Simulation summary

Calculations on Ba3Co(CN)3 [P6_3/m, No. 176] (temperature: 300, carriers: electrons, doping: 19) with r2SCAN yield a mobility of electrons at 300 K by AMSET along the second-best axis of 13 cm²/(V s), a share of polar phonons in the pure crystal's scattering of electrons at 300 K of 100 %, a rate at which polar phonons scatter electrons in the pure crystal at 300 K of 141.7 per ps, a mobility with 10¹⁹ electrons per cm³ at 300 K by AMSET of 18 cm²/(V s), a conductivity with 10¹⁹ electrons per cm³ at 300 K by AMSET of 29 S/cm and a peak power factor with electrons at 300 K by AMSET along the best axis of 6.3 μW/(cm K²).
With r2SCAN, we obtain for Sr5Au2O8 [I4/mmm] (temperature: 300, carriers: electrons, doping: 19) a mobility of electrons at 300 K by AMSET along the second-best axis of 28 cm²/(V s), a share of polar phonons in the pure crystal's scattering of electrons at 300 K of 99 %, a rate at which polar phonons scatter electrons in the pure crystal at 300 K of 139.7 per ps, a mobility with 10¹⁹ electrons per cm³ at 300 K by AMSET of 31 cm²/(V s), a conductivity with 10¹⁹ electrons per cm³ at 300 K by AMSET of 50 S/cm and a peak power factor with electrons at 300 K by AMSET along the best axis of 6.9 μW/(cm K²).
Calculations on inverse spinel Zn2SnO4 [Imma, No. 74] (temperature: 300, carriers: electrons, doping: 19) with r2SCAN yield a mobility of electrons at 300 K by AMSET along the second-best axis of 229 cm²/(V s), a share of polar phonons in the pure crystal's scattering of electrons at 300 K of 98 %, a rate at which polar phonons scatter electrons in the pure crystal at 300 K of 28.8 per ps, a mobility with 10¹⁹ electrons per cm³ at 300 K by AMSET of 166 cm²/(V s), a conductivity with 10¹⁹ electrons per cm³ at 300 K by AMSET of 266 S/cm and a peak power factor with electrons at 300 K by AMSET along the best axis of 3.7 μW/(cm K²).
With r2SCAN, we obtain for CdZn2Se3 [Cc, No. 9] (temperature: 300, carriers: electrons, doping: 19) a mobility of electrons at 300 K by AMSET along the second-best axis of 457 cm²/(V s), a share of polar phonons in the pure crystal's scattering of electrons at 300 K of 98 %, a rate at which polar phonons scatter electrons in the pure crystal at 300 K of 30.0 per ps, a mobility with 10¹⁹ electrons per cm³ at 300 K by AMSET of 433 cm²/(V s), a conductivity with 10¹⁹ electrons per cm³ at 300 K by AMSET of 694 S/cm and a peak power factor with electrons at 300 K by AMSET along the best axis of 5.7 μW/(cm K²).
With r2SCAN, we obtain for orthorhombic Y2Mo3O12 [Pbcn] (temperature: 300, carriers: electrons, doping: 19) a mobility of electrons at 300 K by AMSET along the second-best axis of 7 cm²/(V s), a share of polar phonons in the pure crystal's scattering of electrons at 300 K of 99 %, a rate at which polar phonons scatter electrons in the pure crystal at 300 K of 176.8 per ps, a mobility with 10¹⁹ electrons per cm³ at 300 K by AMSET of 6 cm²/(V s), a conductivity with 10¹⁹ electrons per cm³ at 300 K by AMSET of 10 S/cm and a peak power factor with electrons at 300 K by AMSET along the best axis of 7.9 μW/(cm K²).
Calculations on Ba2PI [R-3m, No. 166] (temperature: 300, carriers: electrons, doping: 19) with r2SCAN yield a mobility of electrons at 300 K by AMSET along the second-best axis of 21 cm²/(V s), a share of polar phonons in the pure crystal's scattering of electrons at 300 K of 98 %, a rate at which polar phonons scatter electrons in the pure crystal at 300 K of 176.5 per ps, a mobility with 10¹⁹ electrons per cm³ at 300 K by AMSET of 49 cm²/(V s), a conductivity with 10¹⁹ electrons per cm³ at 300 K by AMSET of 79 S/cm and a peak power factor with electrons at 300 K by AMSET along the best axis of 21.4 μW/(cm K²).